compound & system & theory & breaking B-N bond distance at the TS [angstrom] & abs(ν_imag) at the TS, rigid slab [cm^-1] & q_ads(TS), net Bader charge [e] & ZPE correction to the forward barrier [eV] \\
\hline
surface reaction BH2N(C(CH3)(NCH3))(CH3)(ads) → Me-amd(ads) + BH2(ads) on Ru(0001) & Me-amd: N,N'-dimethylacetamidinate & rev-vdW-DF2 & 2.51 & 69 & -0.49 & -0.07 \\